crystal & space group & theory & result \\
\hline
tetragonal Ru$_2$CaP$_2$ (0 0 1) & I4/mmm & the study of adsorption in the RPA (on RPBE's orbitals and structures) & RPA energy of CO bound to a single surface atom minus that at its lowest-energy other site 0.09 eV \\
orthorhombic Hf$_3$BN$_2$ (1 0 1) & Immm & the study of adsorption in the RPA (on RPBE's orbitals and structures) & RPA energy of CO bound to a single surface atom minus that at its lowest-energy other site 0.14 eV \\
tetragonal terbium rhodium germanide TbRh₂Ge₂ (0 0 1) & I4/mmm, tetragonal & the study of adsorption in the RPA (on RPBE's orbitals and structures) & RPA energy of CO bound to a single surface atom minus that at its lowest-energy other site 0.21 eV \\
L12 ZnPt$_3$ (1 1 1) & Pm$\bar{3}$m & the study of adsorption in the RPA (on RPBE's orbitals and structures) & RPA energy of CO bound to a single surface atom minus that at its lowest-energy other site 0.04 eV; RPA energy of H at the top site relative to its most stable non-top site 0.17 eV \\